Simulation summary

* Si vacancy with N in place of C beside it near the interface of SiO2 on the polar faces of 4H-SiC, d = 3.2 Å into 4H-SiC, interface 1: SiO2/Si-face 4H-SiC(0001): HISS (remark: one site in one model; a metastable level in HSE06; the defect moves or rebonds away from this site; includes a wider rearrangement of the stack; its rebonding leaves an atom further out short of a bond; the same calculation in HSE06 missed its lab check) transition level above valence band of 4H-SiC (+3/+2) 0.66 eV, transition level above valence band of 4H-SiC (+2/+1) 0.85 eV